| Crystal | Space group | Method | Calculated bandgap [eV] | experiment |
|---|---|---|---|---|
| Li7Mg4N5 | No. 160 | HSE | 2.08 | - |
| Na4Ag2Se3 | No. 44 | HSE | 2.47 | - |
| LiInTe2 | I222 | HSE | 0.82 | LiInTe2 (chalcopyrite, I-42d): band gap 1.46 eV |
| SnS | Pnma | HSE06+D3 | 0.95 | band gap 1.1 eV |